First-principles data

Mg2Sc2Y in No. 63, (011)-oriented surface
functional: GGA-PBEsol
surface energy γ: 1.17 J/m2

Ca2N3P in No. 64, (010)-oriented surface
functional: r²SCAN
surface energy γ: 0.89 J/m2

CrMo7 in No. 166, (01-12)-oriented surface
functional: r²SCAN
surface energy γ: 2.94 J/m2

Ga11Ti4Zn in No. 99, (114)-oriented surface
functional: r²SCAN
surface energy γ: 1.14 J/m2